Within r²SCAN, Ba2Cu3AuP8 [C2] is found to have a CBM effective mass of 0.29 m0.
Within PBEsol, BaSr5Sn2Te8 [Amm2, #38] is found to have a CBM effective mass of 0.38 m0.
Within HSE06, GaB2P3 [Imm2, #44] is found to have a CBM effective mass of 0.31 m0.
Within HSE06+D3, InGa3Se3S [Pm, #6] is found to have a CBM effective mass of 0.17 m0.